Calculated properties

NaSrAs in P-62m was studied in DFT (r2SCAN), where its powder d_eff equals 12.8 pm/V, its largest nonlinear optical coefficient d with fundamental and second harmonic polarised in the same direction equals 18.5 pm/V and its Miller δ equals 0.052 pm/V.

CaBiBS4 in C2/m was studied in hybrid DFT (HSE06), where its optical dielectric constant equals 5.77, its index of refraction (n) equals 2.40, its birefringence equals 0.541, its R (below E_g) equals 0.170 and its electronic polarizability equals 23.6 Å³ per formula unit.

Within DFT (r2SCAN), CaZrO3 in Cmcm (600 K) is found to have a median group velocity v_g of the heat carriers in the direction of maximum thermal conductivity of 4.0 km/s and a median relaxation time τ of the heat carriers in the direction of maximum thermal conductivity of 0.95 ps.

Tl2HfSe3 in P21/m was studied in r2SCAN+rVV10, where its average on-site force constant of Tl equals 30 N/m, its average on-site force constant of Hf equals 141 N/m and its average on-site force constant of Se equals 94 N/m.